AlInTe3 (space group Cc) by r²SCAN -> electronic part of the relative permittivity at the r²SCAN level 8.24